Computed values

Calculations on the substitutional Ta-Cl pair (both on Cu sites) in cubic copper [Fm-3m, no. 225] (2.48 Å pair in a 108-site cell, parent sites 2.53 Å apart, 4 host atoms common to both first shells) with RPBE on rescaled r²SCAN geometries (remark: the same calculation in r2SCAN missed its lab check on indium's pairs in Cu and Ag; the interaction reaches far, so further shells and periodic images may matter) yield a binding energy of the complex (positive if association is favoured) of 0.039 eV.